{"compound": "Mn₃SnN antiperovskite", "method": "r2SCAN", "compression modulus [GPa]": 90}
{"compound": "La6RuAg5", "space_group": "Cmmm", "method": "r2SCAN", "compression modulus [GPa]": 58}
{"compound": "Ba₂Zn₂In", "space_group": "Immm", "method": "r2SCAN", "compression modulus [GPa]": 27}
{"compound": "Sc₃Hf₃NbN₈", "space_group": "R3̄m", "method": "r2SCAN", "compression modulus [GPa]": 221}